First-principles data

compound  method  remark  thermochemical threshold energy at 0 K [eV]
O⁺ fragment ion production via e⁻ + ZrOF₂ → ZrF₂ + O⁺ + 2e⁻ in the gas phase  PBE0-D3(BJ)//ωB97X-D3(BJ)  not checked against measurements; a ground state's spin is unsure  21.12